Computed values

Within r²SCAN+rVV10, the Zr3Bi2H4 (001) surface (space group I4/mmm, No. 139) is found to have a work function φ of 4.29 eV.
Within DFT (r2SCAN), the TbNi12B6 (12-32) surface (space group R-3m, No. 166) (non-spin-polarized) is found to have a work function φ of 4.43 eV.